Computed values

transition-state theory on rev-vdW-DF2//r²SCAN+rVV10 gives the reaction TaCl5 → TaCl4* + Cl* on bare W(110) surface (1.13 nm² surface unit cell, gas-phase pressure of 10 Pa) (remark: this method missed its lab check on sticking probabilities; an upper limit; no saddle was found) a log10 of the reaction probability per collision (250 °C) of 0.0.
ωB97X-D3(BJ) predicts that gaseous VO(OH) (name: hydroxooxovanadium) has a Hirshfeld charge on the V atom of 0.69 e, a Hirshfeld charge on the lone O on the central V of -0.43 e, a Hirshfeld charge on the hydroxo ligand of -0.26 e, a Hirshfeld spin population on the V atom of 2.12, a Hirshfeld spin population on the lone O on the central V of -0.13 and a Hirshfeld spin population on the hydroxo ligand of 0.01.
harmonic transition-state theory on RPBE//rev-vdW-DF2 gives dissociation of adsorbed Al(Me-amd)Cl2 into adsorbed AlCl2 and adsorbed Me-amd on the Al/Rh-terminated (110) surface of RhAl (Me-amd: N,N'-dimethylacetamidinate) (remark: a lower minimum than the products' lies just after the saddle) a log10 of the backward rate constant in s⁻¹ (300 °C, per site at unit coverages) of 10.4.
LC-ωPBE-D3(BJ)/SMD//B3LYP-D4 predicts that the aqueous cleavage of the Al-O bond of Al(OH)2(H2O)-OSi(OH)3 (a cluster model of a silicate of Al) by water (hydrolysis in pure H₂O, 3 explicit waters in addition to the reactants) (remark: this method missed its lab check; includes the metal's uptake of water; the metal may hold too few waters; forms with a further bridge, which can be much lower, were left out) has a Gibbs energy of the reactant complex relative to the separated reactants (25 °C) of -13.8 kJ/mol, a Gibbs energy of the transition state relative to the separated reactants (Al-O breaks, 25 °C) of 28.4 kJ/mol and a Gibbs energy of the product complex relative to the separated reactants (25 °C) of 12.1 kJ/mol.
r²SCAN+rVV10//rev-vdW-DF2 predicts that the elementary step Mo(PF3)4* + * → Mo(PF3)3* + PF3* on Mo(110) (remark: the same calculation in rev-vdW-DF2 missed its lab check; an earlier saddle may be higher) has an activation barrier from the adsorbed reactant of 0.36 eV.
rev-vdW-DF2//r²SCAN+rVV10 gives the reaction Zr(NMe2)4 → C8H23N4Zr* + H* (by C-H scission; Zr(NMe2)4 = tetrakis(dimethylamido)zirconium) at a full inhibitor layer of butanethiol (bound by BuSH → C4H9S* + ½ H2; 6.1 per nm²) on bare Cu(111) surface (1.48 nm² supercell) (remark: not checked against measurements; a surface atom is drawn up, over an unknown barrier; from a constrained structure, not a true saddle) a transition-state energy (relative to the separated reactants) of 2.88 eV, an activation barrier (from the adsorbed state) of 3.31 eV and a shift of the transition-state energy by the inhibitor (inhibited less uninhibited surface, each at its best site) of 3.56 eV.
binary-encounter-Bethe (BEB) theory on Hartree-Fock orbitals with an ωB97M-V threshold gives gaseous SiO2 (name: silicon dioxide) (remark: not checked against measurements) an electron-impact ionization rate coefficient (Maxwellian electrons, kT = 2 eV) of 3.9e-17 m³/s, an electron-impact ionization rate coefficient (Maxwellian electrons, kT = 3 eV) of 5e-16 m³/s, an electron-impact ionization rate coefficient (Maxwellian electrons, kT = 5 eV) of 4.5e-15 m³/s and an electron-impact ionization rate coefficient (Maxwellian electrons, kT = 10 eV) of 2.9e-14 m³/s.
r²SCAN-D4//ωB97X-D3(BJ) gives the gas-phase ion-pair formation e⁻ + n-C3F7OCF=CF2 → CF3CFCF2OCFCF2⁺ (rearranged) + F⁻ + e⁻ (parent molecule: perfluoro(propyl vinyl ether)) (remark: not checked against measurements; a ground state's spin is unsure) a thermochemical threshold energy at 0 K of 10.59 eV.
ωB97X-D3(BJ) predicts that the gas-phase oxidative-addition pathway from Co(CO)2(NO) + SiH2Cl2 to CoH(SiHCl2)(CO)2(NO) (remark: spin-contaminated) has a Hirshfeld charge on the Co in the first reactant of 0.10 e.
transition-state theory on optB88-vdW//r²SCAN+rVV10 (no better than guessing on published processes) gives the initial uptake of (cyclopentadienyl)trimethoxohafnium after the inhibitor (dimethylamino)trimethylsilane (100 Pa; a layer with a one-molecule gap in each cell wherever it stays) on clean Cu(111) vs. amorphous SiO2 with 4.1 OH/nm² (precursor partial pressure 10 Pa) (remark: r2SCAN+rVV10 missed its lab check on sticking probabilities; first steps on ideal surfaces, not a film's selectivity; one patch of a glass that a learned potential made; the limits are for a further step that takes 1 s or no time; the slab has a lower form; this approach missed its lab check on selectivity; uptake on SiO2 is rough) a lower limit of log10 of the uptake rate on Cu(111) over that on SiO2 (150 °C) of -5.9, a lower limit of log10 of the uptake rate on Cu(111) over that on SiO2 (250 °C) of -7.2, a upper limit of log10 of the uptake rate on Cu(111) over that on SiO2 (150 °C) of -4.2 and a upper limit of log10 of the uptake rate on Cu(111) over that on SiO2 (250 °C) of -3.6.
B3LYP-D4/C-PCM predicts that the fourth intermediate in the aqueous cleavage of the Si-N bond of Si(NH2)2F-NHSiH3 (a cluster model of silicon nitride) by water (helped by NH3) (3 further explicit waters, etchant at 1 mol/L, associative path; at this point: adduct) has a Si-N distance (bond to the leaving group) of 1.973 Å, a Si-O distance (new bond) of 1.605 Å and an angle between the new bond and the bond to the leaving group of 94 degrees.
PBE0-D3(BJ)//ωB97X-D3(BJ) predicts that gaseous RuH2(PF3)2 (name: dihydridobis(trifluorophosphine)ruthenium) (remark: not checked against measurements) has a vertical ionization energy of 8.95 eV, an adiabatic ionization energy (the cation is rearranged) of 8.17 eV, a vertical electron affinity of 1.04 eV, an adiabatic electron affinity of 2.02 eV and an anion vertical detachment energy of 4.12 eV.